First-principles data

At the r2SCAN level, the (001) surface of NaNi3O6 in C2/m (remark: may be polar) shows a surface energy per unit area of 0.75 J m-2.

According to r2SCAN, a (110)-oriented surface of Zn4OSe3 in P-43m, cubic has a surface energy per unit area of 0.32 J m-2.

According to r2SCAN, a (100)-oriented surface of stishovite (SiO2) has a surface energy per unit area of 1.34 J m-2. Measurements on SiO2 (phase not stated) find a mean surface energy of 0.3 J/m².

According to r2SCAN+rVV10, a (01-12)-oriented surface of La4SiO2 in R-3m, rhombohedral (remark: perhaps lowered by a distortion) has a surface energy per unit area of 0.81 J m-2.